DFT results

| Formula | Case | Theory | Remark | Hole effective mass mh* harmonically averaged over directions [m_e] |
|---|---|---|---|---|
| calcium metagermanate wollastonite | ε_biax = +1.6% in the (001) plane | DFT (r2SCAN) | doubtful | 5.175 |